Q: What does r2SCAN+rVV10 give for CuAlCr<sub>4</sub>Te<sub>8</sub> [No. 216]?
A: The bandgap pressure coefficient α<sub>P</sub> is -17.0 meV/GPa, the theoretical band gap volume deformation potential is 1.05 eV, the theoretical volume deformation potential of the minimum direct band gap is 1.84 eV, the logarithmic derivative of the magnetic moment with respect to volume is 0.59 and the inverse volume compressibility is 61.8 GPa.

Q: What does r2SCAN give for Ba<sub>2</sub>CaO<sub>3</sub> [No. 164]?
A: The bandgap pressure coefficient α<sub>P</sub> is -30.5 meV/GPa, the theoretical band gap volume deformation potential is 2.55 eV, the theoretical volume deformation potential of the minimum direct band gap is 2.23 eV and the inverse volume compressibility is 83.7 GPa.